First-principles data

- UAgCu<sub>4</sub> (space group F-43m, cubic): BEEF-vdW (remark: not the ground state) DOS within ~0.4 eV of E<sub>F</sub> 1.574 states/eV per atom, spin polarization around the Fermi energy 71.64 %, largest local magnetic moment (spin contribution) 2.007 μB
- ordered Ta<sub>1.5</sub>Nb<sub>0.5</sub>WRu (space group Pmm2, orthorhombic), point defect Ru<sub>W</sub><sup>0</sup>, 32-atom cell: HSEsol (remark: doubtful: the average over energy may be far from the value at the Fermi level itself, and can even change the other way) DOS within ~0.4 eV of E<sub>F</sub> 0.326 states/eV per atom
- VTaC<sub>2</sub> (space group P3, trigonal), point defect C<sub>i</sub><sup>0</sup>, 36-atom cell: r2SCAN+SOC DOS within ~0.4 eV of E<sub>F</sub> 0.420 states/eV per atom
- Ti<sub>6</sub>CSb<sub>2</sub> (space group P-62m, hexagonal), point defect N<sub>i</sub><sup>0</sup>, 27-atom cell: HSE06 DOS within ~0.4 eV of E<sub>F</sub> 0.508 states/eV per atom
- Au<sub>3</sub>InSnBi (space group R3, rhombohedral), point defect In<sub>Bi</sub><sup>0</sup>, 24-atom cell: LDA DOS within ~0.4 eV of E<sub>F</sub> 0.422 states/eV per atom
- Pd9CuSn2 (space group P4/mmm), As substituting for Sn, 1 in 4: r2SCAN+SOC DOS within ~0.4 eV of E<sub>F</sub> 0.752 states/eV per atom
- TiHf<sub>5</sub>Zr<sub>3</sub> (space group P-62m, hexagonal): r2SCAN+rVV10 DOS within ~0.4 eV of E<sub>F</sub> 0.891 states/eV per atom, excess enthalpy over a mechanical mixture of P6/mmm TiZr<sub>8</sub> and P6/mmm TiHf<sub>8</sub> -13.36 meV atom⁻¹
- Pu4Bi3Sb (space group Pm-3m): BEEF-vdW DOS within ~0.4 eV of E<sub>F</sub> 3.346 states/eV per atom, spin polarization around the Fermi energy 88.23 %, largest local magnetic moment (spin contribution) 5.206 μB, excess enthalpy over a mechanical mixture of Fm-3m PuBi and Fm-3m PuSb 5.751 meV atom⁻¹
- ZrFe<sub>3</sub>B<sub>2</sub> (space group P6/mmm, hexagonal), point defect Cu<sub>Fe</sub>, 1 in 18: HSEsol DOS within ~0.4 eV of E<sub>F</sub> 0.329 states/eV per atom, spin polarization around the Fermi energy 31.13 %, cell spin magnetic moment 28.61 μB, largest local magnetic moment (spin contribution) 2.534 μB
- PdNiCuSn (space group Pmmm, orthorhombic), point defect Ag<sub>Pd</sub>, 12.5% Ag: PBEsol DOS within ~0.4 eV of E<sub>F</sub> 0.454 states/eV per atom
- Zr3SiS8 (space group P-3m1): r2SCAN+rVV10 DOS within ~0.4 eV of E<sub>F</sub> 0.138 states/eV per atom, excess enthalpy over a mechanical mixture of P-3m1 SiS<sub>2</sub> and P-3m1 ZrS<sub>2</sub> 96.83 meV atom⁻¹
- Cu<sub>2</sub>Sb<sub>2</sub>Se<sub>5</sub>, point defect V<sub>Se</sub><sup>0</sup> (next to 2 Cu) in a sheet, 36-atom cell: r2SCAN+SOC DOS within ~0.4 eV of E<sub>F</sub> 0.468 states/eV per atom